[r2SCAN+rVV10] yttrium platinum telluride (Y2PtTe) (space group #166): enthalpy of formation = -1.41 eV/atom
[r2SCAN meta-GGA] CaRu2Ge2 (space group Fddd): enthalpy of formation = -0.52 eV/atom